DFT results

We ran r2SCAN+U on the neutral O vacancy in wolframite-type manganese molybdate (4g site at (0.29, 0.4, 0.05), under O-rich conditions) and found that its defect formation energy is 4.1 eV.
When the (010) surface of La2GaN3 in C2/c (ending in half a plane of Ga4N2 over La2N3) is calculated with r2SCAN, the change in distance of the outermost Ga atoms from the slab midplane on relaxation is -0.26 Å and the change in distance of the outermost N atoms from the slab midplane on relaxation is 0.04 Å.
We ran HSE06 on a (010)-oriented surface of sodium trithiophosphate in No. 36 (outermost layer Na2S, subsurface NaS2, from the bulk band edges) and found that its VBM depth below vacuum is 5.8 eV.
We ran r2SCAN on EuAuIn2 in Cmcm and found that its calculated band gap E_g is 0.0 eV.
We ran r2SCAN with HSE06 band edges on the S vacancy in marrite (AgPbAsS3) (site 4e, (x, y, z) = (0.28, 0.05, 0.16), μ limit with the lowest defect E_form) (remark: further charges may be stable) and found that its formation energy at the VBM for charge state +2 is -0.53 eV, its formation energy at the VBM for charge state +1 is 0.44 eV and its formation energy at the VBM for charge state 0 is 1.08 eV.
When the Si vacancy neighboring P incorporated on the Si sublattice in zirconium silicate in No. 141 is calculated with HSE06 (remark: the host may rearrange around P_Si–v_Si(+2); P_Si–v_Si can rearrange into a lower defect; a lower state of P_Si–v_Si(+2) may be missing), the total magnetic moment in charge state +2 is 3 μB.
When a (010)-oriented surface of BaVO2(AsO4) in No. 14 (outermost layer O, subsurface Ba) is calculated with r2SCAN, the surface energy σ is 0.6 J/m^2.
When Mg incorporated on the Cu sublattice in YCuOSe in No. 129 is calculated with HSE06, the E(+1/-1) - E_VBM is 2.28 eV and the E_CBM - E(+1/-1) is 0.15 eV.